Calculated properties

r2SCAN+U gives Ba₂CuSn₂F₁₄ (space group C2/c, monoclinic) a formation energy from the elements of -3.1 eV atom⁻¹.

r2SCAN+rVV10 gives KNaRuBr6 (space group P312) a formation energy from the elements of -1.0 eV atom⁻¹.

r²SCAN predicts that W₃NiB₃ (space group Cmcm, orthorhombic) has a formation energy from the elements of -0.4 eV atom⁻¹.

r2SCAN+rVV10 predicts that (NH4)2ReF6 (space group P-3m1) has a formation energy from the elements of -1.4 eV atom⁻¹.

r²SCAN predicts that Ba₂Zn₂Ga₃ (space group C2/m, monoclinic) has a formation energy from the elements of -0.4 eV atom⁻¹.

r2SCAN+rVV10 predicts that FrTl₂Cl₃ (space group I4/mmm, tetragonal) has a formation energy from the elements of -1.5 eV atom⁻¹.

r²SCAN gives FeNi8B2 (space group C2/m) a formation energy from the elements of -0.1 eV atom⁻¹.

r²SCAN gives CrFeRh₆ (space group P4/mmm, tetragonal) a formation energy from the elements of -0.1 eV atom⁻¹.